| Crystal | Space group | Theory | Energy of formation [eV per atom] | lab value |
|---|---|---|---|---|
| VLaO3 | #74 | r2SCAN | -3.29 | - |
| B2 CuZr | - | PBE | -0.12 | - |
| SnF4 | #139 | optB86b-vdW | -2.47 | formation enthalpy -1188 kJ/mol, or -2.463 eV/atom (298.15 K) |
| SrLi2GeSe4 | #121 | r2SCAN | -1.31 | - |
| AuLaTe | #189 | PBE | -0.97 | - |
| GeTa2O7 | #9 | PBE | -2.43 | - |
| Al2CuRe2 | #139 | r2SCAN | -0.28 | - |
| double perovskite RuLa2NaO6 | - | r2SCAN | -2.65 | - |
| UCs2PoO6 | #225 | r2SCAN | -2.25 | - |
| ZnAlSbTe | Pmn21 | r2SCAN+rVV10 | -0.38 | - |
| Sn2Mn3Ca3Ge | #189 | r2SCAN | -0.47 | - |
| MgBaSi | #36 | r2SCAN | -0.38 | - |
| ReCeBa2O6 | #12 | r2SCAN+U | -2.96 | - |
| LiAgRuF6 | C2/c | r2SCAN | -2.11 | - |
| BiEu3N | #221 | r2SCAN | -1.15 | - |
| BaMnCoP2 | P4/mmm | r2SCAN | -0.94 | - |
| RuLiB | #70 | r2SCAN | -0.26 | - |
| Co4VNb | #216 | LDA | -0.17 | - |
| Hg3AsS4Br | #186 | r2SCAN | -0.28 | - |
| FePS | P21/c | r2SCAN+rVV10 | -0.50 | - |
| Cs2Si2Se5 | #121 | HSEsol | -0.94 | - |
| GaZnCuSe3 | #8 | r2SCANh | -0.71 | - |
| LuOF | #14 | r2SCAN+rVV10 | -4.20 | - |
| Ir2BaP2 | #139 | r2SCAN | -0.98 | - |